Simulation summary

At the DFT-PBEsol level, the band of the bend of CH bonded to two C and Hf (mixed with the C-C stretch of CH bonded to two C and Hf; the 3rd highest in wavenumber of 6 such; 4 modes per cell) at the reacting site after the step O-H* + HfCp2Me2 → O-Hf(C5H5)2Me* + CH4 on α-cristobalite SiO₂(101) surface with 4.9 single silanol groups per nm² (simulation cell of 1.6 nm²) (remark: not checked against measurements; the product may have lower forms) shows a surface-normal component of the infrared intensity per cell of 11 km/mol. According to ωB97M-V//ωB97X-D3(BJ), the gas-phase ion-pair formation e⁻ + SeCl(NiPr2) → SeCl⁻ + NiPr2⁺ (rearranged) + e⁻ (remark: not checked against measurements) has a thermodynamic threshold energy at 0 K of 4.49 eV. At the r2SCAN on r2SCAN+rVV10 geometries level, the reaction Si-Si + H2S → Si-SH + H-Si of one molecule with one Si-Si bond in hydrogenated amorphous silicon carbide (a-SiC:H, 42 at.% H, Si40C44H60 cell) (at a 2.47 Å bond chosen as representative, where the Si under attack is bound to 3 C and 1 Si and the departing Si to 3 C and 1 Si, the latter's back bonds at 101°, 110° and 119° to the bond) (remark: not checked against measurements; the glass is a bond-switching model) shows an energy of the pre-reaction complex relative to the gas-phase molecule and the bare glass of 2.44 eV. At the BEEF-vdW on rescaled rev-vdW-DF2 geometries level, the Sn_Si defect 0.4 Å beneath the Sc-terminated (010) surface of ScSi (c < a < b setting) (remark: the same calculation in rev-vdW-DF2 missed its lab check on pure metals) shows an impurity formation energy E_form for Sn in place of Si, relative to the elemental solids α-Sn and Si of 0.54 eV.